Calculated properties

Formula & Symmetry & System & Functional & Remark & Substitution energy [eV] \\
\hline
In$_{3}$Ga$_{5}$As$_{8}$ & Fmm2 & Ge$_{As}$ (next to 4 Ga), 1 out of 16 & r²SCAN & - & 1.34 \\
γ-Ba$_{4}$Ta$_{2}$O$_{9}$ & P6$_{3}$/m & Rb$_{Ba}$ (site 3 of 3), 1 out of 8 & SOGGA11 & doubtful: it includes the strain energy of another functional's geometry & 4.18 \\
AuCu5Sn6 & R-3 & As substituting for Sn, 1 in 12 & optB88-vdW & doubtful: it includes the strain energy of another functional's geometry & 0.13 \\
wolframite-type indium vanadate & P2/c & Pb$_{In}$, 1 out of 4 & TM & doubtful: it includes the strain energy of another functional's geometry & 1.98 \\
TaSi$_{2}$C$_{3}$ & Cm & Hf$_{Ta}$ (site 2 of 2), 1 out of 6 & HSE06 & doubtful: it includes the strain energy of another functional's geometry & -0.84 \\
CaAu$_{2}$Al & Pnma & Zn$_{Al}$, 1 out of 8 & r²SCAN & - & 0.41 \\
Sc$_{5}$Sn$_{3}$ & P6$_{3}$/mcm & Ge$_{Sn}$, 1 out of 12 & PET-MAD-S 1.6 (machine-learned potential) & - & -0.23 \\
ScBr$_{3}$ (scandium tribromide) & - & Te$_{Br}$ in a sheet, 1 out of 24 & MACE-MPA-0 (machine-learned potential) & - & 2.06 \\
L12 PtCu$_{3}$ & - & Fe$_{Pt}$, 1 out of 8 & r²SCAN & - & 1.32 \\
KLiZnO2 & C2/m & Al substituting for Zn, 1 in 6 & HSE06 & doubtful: it includes the strain energy of another functional's geometry & -1.88 \\
Cu$_{2}$CdSnTe$_{4}$ & I-42m & Se$_{Cd}$, 1 out of 4 & HSE06 & - & 2.43 \\
SrCaLa$_{2}$In$_{4}$ & R-3m & Sn$_{In}$ (14-fold site), 1 out of 16 & HSE06 & - & -0.37 \\
Sc$_{2}$GaAl$_{3}$N$_{6}$ & P3m1 & S$_{N}$ (site 5 of 6), 1 out of 24 & PBEsol & - & 2.49 \\
CuTiGe & I4/mmm & Bi$_{Ge}$, 1 out of 18 & LDA & doubtful: it includes the strain energy of another functional's geometry & 1.92 \\
CaGa$_{4}$O$_{7}$ & C2/c & P$_{O}$ (site 1 of 4), 1 out of 14 & MS-B86bl & doubtful: it includes the strain energy of another functional's geometry & 5.01 \\
TaCo2 & Fd-3m & In substituting for Co, 1 in 16 & r²SCAN & doubtful & 1.51 \\